With GFN1-xTB (tight binding), we obtain for willemite-II silicon nitride (under uniaxial strain of +1% in the [001] direction) an energy relative to the unstrained cell of 0.636 meV/atom and a uniaxial stress, positive in tension of 1.965 GPa.
With PET-MAD-S 1.6 (machine-learned potential), we obtain for an ultrathin sheet of WSSe (+0.8% in-plane biaxial strain) an energy relative to the unstrained cell of 2.038 meV/atom and a mean in-plane stress, positive in tension of 1.325 N/m.
Calculations on the Ti-Nb compound Ti5Nb (space group #47) ((010) in-plane biaxial strain of +2.4%) with PET-MAD-S 1.6 (machine-learned potential) yield an energy relative to the unstrained cell of 7.324 meV/atom and a mean in-plane stress, positive in tension of 2.864 GPa.
With rigid-ion Morse (force field), we obtain for ferroelectric orthorhombic zirconia ((001) in-plane biaxial strain of +1%) an energy relative to the unstrained cell of 4.336 meV/atom and a mean in-plane stress, positive in tension of 6.008 GPa.